First-principles data

We ran r²SCAN+U on LiMn(AsO4)(CO3) (space group P21) and found that its electron mass (along b) is 0.31 m_e.
When K3InW2O9 (space group P-3m1) is calculated with DFT (r2SCAN), the electron mass (in the ab plane) is 0.85 m_e and the electron mass (along c) is 1.9 m_e.
When Tl3PaV2Te6 (space group C2/m) is calculated with r²SCAN+rVV10, the electron mass (at 5° from the normal to the ab plane) is 24 m_e, the electron mass (along b) is 40 m_e and the electron mass (at 5° from a) is 46 m_e.
We ran r²SCAN+rVV10 on Pb2DyUS6 (space group R3) and found that its electron mass (in the ab plane) is 4.5 m_e and its electron mass (along c) is 15 m_e.
When MgAu(SeO3)2 (space group C2/m) is calculated with DFT (r2SCAN), the electron mass (along b) is 1.2 m_e, the electron mass (at 13° from the normal to the ab plane) is 20 m_e and the electron mass (at 13° from a) is 42 m_e.
When Pr4V5Si4O22 (space group P-1) is calculated with r²SCAN+U, the electron mass (at 3° from a) is 0.64 m_e and the electron mass (at 11° from the normal to the ac plane) is 6.1 m_e.
When sodium carbide (Na2C2) (space group Immm) is calculated with DFT (r2SCAN), the electron mass (along a) is 0.70 m_e, the electron mass (along b) is 0.70 m_e and the electron mass (along c) is 1.4 m_e.
When YTeCl (space group Pmmn) is calculated with r²SCAN+rVV10, the electron mass (along b) is 0.87 m_e, the electron mass (along a) is 1.0 m_e and the electron mass (along c) is 1.7 m_e.
We ran r²SCAN+rVV10 on Rb2LiBaBr5 (space group Cmc21) and found that its electron mass (along a) is 0.52 m_e, its electron mass (along c) is 0.86 m_e and its electron mass (along b) is 21 m_e.
We ran r²SCAN+rVV10 on AlPSe4 (space group P-42c) and found that its electron mass (in the ab plane) is 1.1 m_e and its electron mass (along c) is 0.65 m_e.
We ran r²SCAN+U+rVV10 on MgMnCl4 (space group R-3m) and found that its electron mass (in the ab plane) is 1.2 m_e.
When SrAgCrTe3 (space group P21/m) is calculated with r²SCAN+rVV10, the electron mass (along c) is 0.53 m_e and the electron mass (along b) is 0.67 m_e.
When potassium nitrite (KNO2) (space group P21/c) is calculated with DFT (r2SCAN), the electron mass (at 5° from a) is 3.8 m_e, the electron mass (at 5° from the normal to the ab plane) is 11 m_e and the electron mass (along b) is 17 m_e.
When BaAgSeBr (space group R-3m) is calculated with r²SCAN+rVV10, the electron mass (in the ab plane) is 0.29 m_e and the electron mass (along c) is 0.60 m_e.
We ran r²SCAN+rVV10 on Tl3PmDy2Se6 (space group C2/m) and found that its electron mass (along a) is 0.49 m_e, its electron mass (along b) is 0.54 m_e and its electron mass (normal to the ab plane) is 5.6 m_e.
We ran DFT (r2SCAN) on LiBe2AlS4 (space group I-42m) and found that its electron mass (in the ab plane) is 0.37 m_e and its electron mass (along c) is 0.63 m_e.
We ran r²SCAN+U on RaFe2(PO4)2 (space group P-1) and found that its electron mass (along b) is 4.7 m_e.
When nickel phosphorus triselenide (NiPSe3) (space group C2/m) is calculated with r²SCAN+rVV10, the electron mass (at 12° from the normal to the bc plane) is 1.3 m_e, the electron mass (along b) is 1.5 m_e and the electron mass (at 12° from c) is 5.0 m_e.
When K3AuO2 (space group P42/mnm) is calculated with DFT (r2SCAN), the electron mass (in the ab plane) is 1.9 m_e and the electron mass (along c) is 3.4 m_e.
We ran DFT (r2SCAN) on CdAl4As4Se (space group R3m) and found that its electron mass (in the ab plane) is 0.32 m_e and its electron mass (along c) is 0.50 m_e.
We ran DFT (r2SCAN) on Li2CeCoH8 (space group P-3m1) and found that its electron mass (in the ab plane) is 0.93 m_e and its electron mass (along c) is 0.60 m_e.
We ran r²SCAN+rVV10 on CaPbBr4 (space group P2/m) and found that its electron mass (along b) is 0.41 m_e, its electron mass (along c) is 0.72 m_e and its electron mass (along a) is 9.5 m_e.
When LiNpMo2O8 (space group C2) is calculated with DFT (r2SCAN), the electron mass (at 10° from the normal to the ab plane) is 1.2 m_e and the electron mass (at 10° from a) is 2.2 m_e.
When Cs2LiBaBr5 (space group Cmc21) is calculated with r²SCAN+rVV10, the electron mass (along a) is 0.51 m_e, the electron mass (along c) is 0.78 m_e and the electron mass (along b) is 5.5 m_e.
When Li2YPuTe4 (space group P2/m) is calculated with r²SCAN+rVV10, the electron mass (at 5° from the normal to the ab plane) is 5.2 m_e, the electron mass (along b) is 13 m_e and the electron mass (at 5° from a) is 20 m_e.
We ran r²SCAN+rVV10 on C20H15BrN2OS (space group P-1) and found that its electron mass (at 16° from [1−11]) is 5.5 m_e and its electron mass (at 26° from [1−1−1]) is 28 m_e.
When K3Bi2NpS6 (space group C2/m) is calculated with r²SCAN+rVV10, the electron mass (along a) is 0.56 m_e, the electron mass (along b) is 0.58 m_e and the electron mass (normal to the ab plane) is 32 m_e.
We ran r²SCAN+rVV10 on CsCeTe4 (space group P4/nbm) and found that its electron mass (in the ab plane) is 1.1 m_e and its electron mass (along c) is 29 m_e.
When CsRh2F7 (space group C2/c) is calculated with DFT (r2SCAN), the electron mass (along b) is 2.0 m_e, the electron mass (at 9° from c) is 4.9 m_e and the electron mass (at 9° from the normal to the bc plane) is 47 m_e.
We ran r²SCAN+rVV10 on C12H12HgI2N2 (space group P-1) and found that its electron mass (at 7° from b) is 3.6 m_e and its electron mass (at 7° from the normal to the bc plane) is 6.9 m_e.
We ran r²SCAN+U on K3V2MoO8 (space group P-3m1) and found that its electron mass (in the ab plane) is 2.2 m_e and its electron mass (along c) is 24 m_e.
We ran DFT (r2SCAN) on Cs2CuHgF6 (space group I4/mmm) and found that its electron mass (in the ab plane) is 2.3 m_e and its electron mass (along c) is 3.9 m_e.